Q: What does r2SCAN+rVV10 with HSE06 band edges give for a Sb interstitial in ordered Ga₀.₂₅Al₀.₇₅Sb [P-43m, No. 215]?
A: The transition level above valence band (+1/0) is 0.70 eV, the transition level below conduction band (+1/0) is 0.42 eV, the transition level above valence band (0/-1) is 0.73 eV and the transition level below conduction band (0/-1) is 0.40 eV.

Q: What does r2SCAN with HSE06 band edges give for Si on P's site in CoP3 [Im-3]?
A: The transition level above valence band (0/-1) is 0.01 eV and the transition level below conduction band (0/-1) is 0.18 eV.